crystal  space group  system  functional  strain energy per atom [meV per atom]  mean in-plane stress σ∥ (positive = tensile) [GPa]
Mg3ZnO4  R-3m  -3% biaxial strain in the (0001) plane, other dimensions held  rigid-ion Morse (force field)  24.21  -14.79
vanadium indium carbide V₂InC  P6₃/mmc, hexagonal  -3% isotropic strain within the (0001) plane  SevenNet-l3i5 (machine-learned potential)  20.84  -8.756